First-principles data

[transition-state theory on r2SCAN+rVV10] bare silicon (001) wafer surface, 2×1 reconstructed, reaction SiHCl3(g) → SiCl3* + H* (dissociative adsorption) at neighbouring atoms of two dimers in one row (bare Si and bare Si), periodic surface cell, 2.36 nm² (remark: this method missed its lab check on barriers; the path was followed in a higher electronic state): log10 r (r in s⁻¹ per free site), from the gas phase at 1 Torr and 400 °C = 2.0, log10 r (r in s⁻¹ per free site), from the gas phase at 1 Torr and 600 °C = 1.9, log10 r (r in s⁻¹ per free site), from the gas phase at 1 Torr and 800 °C = 1.9, log10 r (r in s⁻¹ per free site), from the gas phase at 1 Torr and 1000 °C = 2.0, log10 of the rate coefficient in s⁻¹ for crossing the barrier out of the adsorbed state at 400 °C = 10.5, log10 of the rate coefficient in s⁻¹ for crossing the barrier out of the adsorbed state at 600 °C = 10.9